{"formula": "elemental silicon (Si)", "case": "Au_Si center, charge +1, spin 1, about Cs symmetry, nucleus: Au with 4 Si at 2.44 to 2.47 Å, part of the defect and with the most spin", "xc": "DD-PBE0 on HSE06 geometries", "remark": "transition-metal guests' couplings missed their lab check; the ground state is unsure; the orbital term is left out, and may be large", "A_iso(¹⁹⁷Au) [MHz]": -30.1, "b(¹⁹⁷Au) (A_∥ = A_iso + 2b) [MHz]": -7.94}
{"formula": "low quartz (silicon(IV) oxide)", "case": "Auᵢ center, charge +2, spin 1/2, about C2 symmetry, nucleus: Au with 2 O at 2.04 Å, part of the defect and with the most spin", "xc": "HSE06", "remark": "transition-metal guests' couplings missed their lab check; the orbital term is left out, and may be large", "A_iso(¹⁹⁷Au) [MHz]": 368, "b(¹⁹⁷Au) (A_∥ = A_iso + 2b) [MHz]": 24.3}
{"formula": "β-trisilicon tetranitride", "case": "Auᵢ center, charge 0, spin 1/2, about C3h symmetry, nucleus: Au with 9 N at 2.54 to 2.88 Å and 3 Si at 2.70 Å, part of the defect and with the most spin", "xc": "PBEsol on HSE06 geometries", "remark": "transition-metal guests' couplings missed their lab check", "A_iso(¹⁹⁷Au) [MHz]": 2398, "b(¹⁹⁷Au) (A_∥ = A_iso + 2b) [MHz]": 0.72}